Calculated properties

Q: What does PET-MAD-S 1.6+D3(BJ) (machine-learned potential) give for a free-standing 2D crystal of orthorhombic ordered ZrS1.5Se0.5 (Pmn21) (number of layers: 1)?
A: The enthalpy of formation is -1.73 eV per atom.

Q: What does r²SCAN give for trigonal Ga6Zr10C (P-31m)?
A: The enthalpy of formation is -0.69 eV per atom.

Task: estimate the OFR2 result for orthorhombic Al4Ru6MoCr (Amm2).
Answer: enthalpy of formation -0.49 eV per atom

Task: estimate the RPA@r2SCAN result for monoclinic Ga4B2N4AsP (Cm).
Answer: enthalpy of formation -0.42 eV per atom

Q: What does TPSS give for triclinic BaAsP2 (P-1) (remark: doubtful: it includes the strain energy of another functional's geometry)?
A: The enthalpy of formation is -0.73 eV per atom.

Q: What does rev-vdW-DF2 give for a free-standing 2D crystal of monoclinic Mo2WSSe5 (Cm) (number of layers: 1)?
A: The enthalpy of formation is -0.63 eV per atom.

Task: estimate the r²SCAN result for Mg3Y3IrPt2 (P-62m).
Answer: enthalpy of formation -0.92 eV per atom

Q: What does MACE-MPA-0 (machine-learned potential) give for tetragonal Ni4PdPt3 (P4mm)?
A: The enthalpy of formation is -0.06 eV per atom.

Q: What does PET-OMAD-S (machine-learned potential) give for orthorhombic Pt4Sc2SiGe (Amm2)?
A: The enthalpy of formation is -1.10 eV per atom.

Task: estimate the SCAN+rVV10 result for tetragonal Zr2HfCo6Si6 (I4/mmm) (remark: doubtful: it includes the strain energy of another functional's geometry).
Answer: enthalpy of formation -0.79 eV per atom

Task: estimate the MACE-MPA-0 (machine-learned potential) result for cubic AuMgCa4 (F-43m).
Answer: enthalpy of formation -0.37 eV per atom

Task: estimate the r2SCAN+SOC result for cubic AlRhY4 (F-43m).
Answer: enthalpy of formation -0.56 eV per atom